a-SiO2 with a surface OH coverage of 4.1 per nm², reaction O-H* + AlH3(NMe3) → O-AlH2(NMe3)* + H2 (AlH3(NMe3) = trihydrido(trimethylamine)aluminium), supercell area of 1.45 nm² by optB88-vdW//r2SCAN+rVV10 (remark: r2SCAN+rVV10 missed its lab check on barriers; one patch of a glass that a learned potential made; the slab has a lower form) => activation barrier (from the adsorbed state) 0.47 eV, transition-state energy (relative to the separated reactants) -0.90 eV
a-HfO2 with a surface OH coverage of 6.7 per nm², reaction C8H17S* + H* → OctSH at a full inhibitor layer of 1-octanethiol (bound by OctSH + OH* → C8H17S* + H2O; 4.2 per nm²), supercell area of 1.19 nm² by ωB97M-V//r2SCAN+rVV10 (remark: r2SCAN+rVV10 missed its lab check on layers' densities and losses; one patch of a glass that a learned potential made) => activation barrier 0.73 eV, reaction energy (to the adsorbed products) -0.28 eV, reaction energy (to the separated products) 1.45 eV, desorption energy of the gaseous product 1.73 eV
bare TiN(100) slab, reaction Ru(tmm)(CO)3 → Ru(tmm)(CO)2* + CO* (Ru(tmm)(CO)3 = tricarbonyl(trimethylenemethane)ruthenium) at a full inhibitor layer of acetone (bound by acetone → C3H5O* + ½ H2; 3.4 per nm²), supercell area of 1.78 nm² by optB88-vdW//r2SCAN+rVV10 (remark: not checked against measurements; from a constrained structure, not a true saddle; its electronic state is in doubt) => activation barrier (from the adsorbed state) 1.44 eV